Calculated properties

Cu1 Mn3 Pt12 in P4/mmm by DFT-HSE06 → calculated electronic band gap 0.00 eV
S8 Ta5 in C2/m, under 1.5 GPa by DFT (LDA) → calculated electronic band gap 0.00 eV